Formula; Space group; System; Method; Remark; Result
gaseous InMeBr⁻; -; singlet, anion of: bromo(methyl)indium; ωB97X-D3(BJ); -; "distance between In and C 2.263 Å; distance between In and Br 2.722 Å; angle between the In–Br and In–C bonds 92 °"
adlayer of CH3O on Al-terminated γ-TiAl(110); -; 1.37 nm² cell; rev-vdW-DF2; "the surface itself rearranges; may be far too high, as forms that rebuild the surface were set aside"; "Φ(θ = 12.4 nm⁻²) 2.15 eV; mean net charge per adsorbate from Bader analysis, coverage 12.4 per nm² -0.90 e"
Si3Ge (space group P-4m2) in which As replaces 3.12% of the Ge atoms (3.8×10²⁰ cm⁻³); -; ordered alloy, periodic array of neutral dopants, at the undoped r2SCAN lattice, no spin-orbit coupling; TASK on r2SCAN geometries; the same calculation in HSE06 missed its lab check; "optical effective mass for E ∥ c (pure host, rigid bands, equal electron count) 0.345 m0; Drude effective mass transverse to the c axis of the dopant-free host with the same number of electrons in rigid bands 0.496 m0"
amorphous InGaZnO4 with 6.9 OH per nm²; -; "N atom (in C6H18N3Ti; bonded to 2 C and Ti; one of 2 alike) of the adsorbed product of the step O-H* + Ti(NMe2)4 → O-Ti(NMe2)3* + HNMe2, coverage 0.86 per nm²"; HSE06 ΔSCF on r2SCAN+rVV10 geometries; "not checked against measurements; one small patch, and a learned potential made the glass; the surface is metastable, as it has a lower form; the product may have lower forms"; N 1s photoemission binding-energy shift ΔEb from the N site bonded to 2 C and Ti in an isolated TDMAT molecule -0.71 eV
nitrogen dangling bond with two Si back-bond neighbors near the interface between nitrided SiO2 and Si(110); -; 0.3 Å into the amorphous SiO2 from interface 2, total charge +1, reaction: N-H + H in a bond of the channel → bare N + H2; HSE06 + transition-state theory with a kT/h prefactor; "one path at one site in one model; a route with other bond changes is lower; not checked against measurements"; "base-10 logarithm of the zero-point-corrected forward rate in s⁻¹ at 125 °C -15.4; base-10 logarithm of the zero-point-corrected forward rate in s⁻¹ at 400 °C -3.6"
I substituting for one Ru atom at a depth of 4.2 Å in Al/Ru-terminated RuAl(110); -; -; RPBE on rescaled rev-vdW-DF2 geometries; the same calculation in rev-vdW-DF2 missed its lab check on pure metals; substitution energy of I for Ru (I referenced to gas-phase HI minus ½ H2, Ru to solid Ru) 4.35 eV
α-cristobalite SiO2(101) surface with 4.9 single silanol groups per nm²; -; cell's unreacted O-H bonds (3, held in place) around the step O-HfCl3* + N2H4 → O-HfCl2(NHNH2)* + HCl (earlier: HfCl4 binds at O-H and loses Cl as HCl), 1.6 nm² cell; PBEsol Born charges; "not checked against measurements; the product may have lower forms; rough, from few k-points"; total integrated IR intensity of their stretching bands after the step (out-of-plane polarization) 31 km/mol
amorphous indium gallium zinc oxide with an atomic ratio of In:Ga:Zn = 3:1:2; -; "Zn atom (bonded to 4 O; 2.68 Å from the defect) at an O vacancy (charge +2; the missing O was bonded to 1 In, 1 Ga and 2 Zn; nearest metals Zn at 2.3 Å, In at 2.7 Å, Zn at 2.7 Å, Ga at 2.9 Å and Ga at 3.3 Å)"; LAK on r2SCAN geometries; "such values missed their lab check; a learned potential made the glass; the sign means little, as η is near 1"; ⁶⁷Zn quadrupolar coupling constant C_Q -24.3 MHz
Rh adatom on a free-standing h-BN monolayer with a 21.8° 5-7 grain boundary with B-B bonds; -; -; rev-vdW-DF2 on r2SCAN+rVV10 geometries; the same calculation in r2SCAN+rVV10 missed its lab check; "adsorption energy at the most stable site, relative to the isolated atom (positive = bound) 2.72 eV; transition-state energy for penetration relative to the free atom 0.35 eV; ΔE at the most stable site, relative to an adatom on the defect-free sheet -1.39 eV; energy of the penetration transition state referenced to the adatom on the pristine sheet 1.67 eV"
aqueous process that converts HF + Al(OH)2(OAlF(OH)(H2O))(H2O) to AlF2(OH)(H2O) + Al(OH)3(H2O); -; undissociated molecules at 1 mol/L in pure water, no explicit solvent; PBE0-D3(BJ)/SMD//B3LYP-D4; "checked against only a few measurements; the continuum hydrates HF too weakly"; ΔrG(25 °C) -11.6 kJ mol⁻¹
vanadium disilicide; P6222, no. 180; free-standing [2-1-10] nanowire (d = 0.79 nm), 18 atoms per repeat, as V6Si12, 300 K, current along the wire; RPBE on rescaled r2SCAN geometries; "not checked against measurements; partly reconstructed from the ideal cut; functionals differ widely on its moments; very sensitive to the Fermi level"; "ballistic conductance at -0.2 eV relative to the Fermi level 4.48 G₀; ballistic conductance at -0.1 eV relative to the Fermi level 4.39 G₀; ballistic conductance at +0.1 eV relative to the Fermi level 2.20 G₀; ballistic conductance at +0.2 eV relative to the Fermi level 1.59 G₀"
otherwise H-covered Si(001)-2×1; -; band of the antisymmetric Si-Cl stretch of Cl bonded to Si (one mode per cell) at the reacting site after the step SiCl2(g) → SiCl2* (at the two atoms of one dimer (bare Ge and bare Ge)), 2.4 nm² cell; rev-vdW-DF2; the product may have lower forms; harmonic frequency 543 cm-1
reaction Al(CH2CHCH2)(N(CH3)2)2* → Al(N(CH3)2)2* + CH2CHCH2* on Al/Co-terminated CoAl(110); -; -; rev-vdW-DF2; "this method puts whole depositions too far uphill; the program warned about an electronic state"; ΔE of reaction with adsorbates at infinite separation -0.18 eV
O-vacancy defect near the SiO2–4H-SiC(1-100) interface; -; 4.6 Å into the amorphous SiO2 from interface 2, at a site bonded to 2 Si; TASK; "one site in one model; shallow levels aren't counted"; "favored charge state with the Fermi energy at the 4H-SiC VBM 2 e; defect charge state with the Fermi level at the conduction band edge of 4H-SiC 0.00 e"
RuCp2 adsorbed on bare α-MoO3(010); -; coverage 0.77 per nm², intact; r2SCAN+rVV10; the gap nearly closes, so it's sensitive to the cell and method; "net charge of the adsorbed species by Bader partitioning 0.48 e; ΔE_vac on adsorption -1.60 eV; adsorbate spin magnetic moment from Hirshfeld partitioning (absolute value) 0.42 μ_B"
bare Mo(110); -; "tetrakis(dimethylamido)hafnium adsorbed on a full inhibitor layer of (dimethylamino)trimethylsilane (bound by SiMe3(NMe2) → SiC5H14N* + ½ H2; 2.0 per nm²), 1.54 nm² cell"; r2SCAN+rVV10; -; "shortest hafnium–hydrogen distance, from the molecule to an inhibitor 3.24 Å; h(Hf) of the precursor above the uppermost heavy atom of the unperturbed layer 2.3 Å; q_Bader of the adsorbed molecule 0.00 e"